First-principles data

Crystal & Symmetry & Functional & Superconducting temperature by isotropic Eliashberg theory in r2SCAN [K] \\
\hline
In₃Ho₅ & I4/mcm, #140 & isotropic Eliashberg theory in r2SCAN & 0.4 \\